Compound; Space group; Theory; Result
K₂GePoO₆; R3; r2SCAN shifted to the HSE06 gap; "static refractive index n(0) 1.91; ion-clamped dielectric constant 3.63; refractive index at a wavelength of 589 nm 1.99; birefringence in the long-wavelength limit 0.131; birefringence at 589 nm 0.175; Abbe value 13"
Cs3CuTeS9; Cmce; hybrid DFT (HSE06); "calculated direct band gap 2.36 eV; calculated E_gap with SO coupling 2.34 eV; calculated direct gap E_g,dir with spin-orbit coupling included 2.34 eV"
BaAgAl; C2/m; DFT (r2SCAN); "reflectivity at 450 nm 50 %; reflectivity at 550 nm 49 %; reflectivity at 633 nm 51 %; reflectivity at 650 nm 51 %"
Ti₃Ni₁₂Zn; P4/mmm; DFT (r2SCAN); net spin moment 0.1 Bohr magnetons per atom
Ba₃Rh₇P₂; R3̄m; DFT (r2SCAN); g(E_F) 0.61 per eV per atom
RbSmP4O12; C2/c; DFT (r2SCAN); "d_NN(P–O) 1.48 angstrom; d_NN(Sm–O) 2.40 angstrom; d_NN(Rb–O) 2.88 angstrom"
Sc₃Zr; P2₁/m; DFT (r2SCAN); "distance between nearest zirconium atoms 3.10 angstrom; d_NN(Sc–Zr) 3.14 angstrom; distance between nearest scandium atoms 3.16 angstrom"
titanium(III) chloride (TiCl₃); P1̄; r2SCAN+U+rVV10; "average QTAIM atomic volume of Ti 9.5 Å³; average QTAIM atomic volume of Cl 28.9 Å³"
CaMnPH; P4/nmm; hybrid DFT (HSE06); calculated band-gap energy 1.3 eV
YNi₂Ga₃; P6/mmm; DFT (r2SCAN); "L* (CIELAB colour) 74; CIELAB red-green coordinate a* 5; CIE b* 3; CIELAB chroma C* 6"
Y₃CuGe₂; Pnma; DFT (r2SCAN); heat of formation -0.8 eV atom⁻¹
Ca₁₀Al₆Ge₉; R3̄m; DFT (r2SCAN); "average Ca Bader charge 1.36 e; average Al Bader charge 1.31 e; average Ge Bader charge -2.38 e"
Pt₃Cu₂In; Cmmm; DFT (r2SCAN); "ħω_p 6.20 eV; v_F,rms 8.02 ×10⁵ m/s; λ × ρ_0 10.8 ×10⁻¹⁶ Ω m²; minimum unscreened plasma frequency 5.84 eV; plasma frequency along the direction where it is highest 6.53 eV; ρλ product along the best axis 10.5 ×10⁻¹⁶ Ω m²"
GaAl₇; Fm3̄m; DFT (r2SCAN); "interband ε_2 at 0.5 eV 149; interband ε_2 at 0.75 eV 99; interband ε_2 at 1 eV 36; interband ε_2 at 1.25 eV 21; interband ε_2 at 1.5 eV 25; interband ε_2 at 2 eV 30"
Ba₂InGaN; P2₁/m; r2SCAN+rVV10; "elastic modulus c11 74.7 GPa; elastic modulus c12 22.2 GPa; elastic modulus c13 26.3 GPa; elastic modulus c22 58.5 GPa; elastic modulus c23 30.3 GPa; elastic modulus c33 47.1 GPa"
Zn₄Ga₅Al₂; Immm; DFT (r2SCAN); "average Zn Bader charge 0.03 e; average Ga Bader charge -0.37 e; average Al Bader charge 0.86 e"
Ca₂CoRu₃B₄; P4̄m2; DFT (r2SCAN); cell volume per atom 15 Å³ per atom
Mg₅Pd₄Al₄; I4/m; DFT (r2SCAN); "modulus of the aluminum nuclear quadrupole coupling e²Qq/h 9.26 MHz; highest-frequency Al NQR line 2.65 MHz"
Y₂Co₂Cu; C2/c; DFT (r2SCAN); ρλ figure of merit along the worst transport axis 37.0 ×10⁻¹⁶ Ω m²
Hf₄C₃P; R3̄m; DFT (r2SCAN); "interband ε_2 at 3 eV 12; interband ε_2 at 5 eV 10"
PtAgAu₂; Cm; DFT (r2SCAN); "unscreened plasma energy of the conduction electrons 6.62 eV; minimum principal-axis bare plasma energy ħω_p,min 6.23 eV; lowest plasmon frequency 22.22 eV; plasmonic quality factor −ε_1/ε_2 at 633 nm 0.53; solar absorptance of an opaque sample 33 %; fraction of daylight transmitted by a 10-nm-thick film 31 %"
Sr₃Sn₂Bi₄; C2/c; r2SCAN+rVV10; "average QTAIM atomic volume of Sr 22.1 Å³; average QTAIM atomic volume of Sn 38.5 Å³; average QTAIM atomic volume of Bi 45.1 Å³"
Ta2Ni3Al; P63/mmc; DFT (r2SCAN); "optical dielectric constant (real part, 633 nm) 0.53; imaginary part of the dielectric constant at a wavelength of 633 nm 25"
Rh₄AuZnGa₂; P4/mmm; DFT (r2SCAN); g(E_F) 0.79 per eV per atom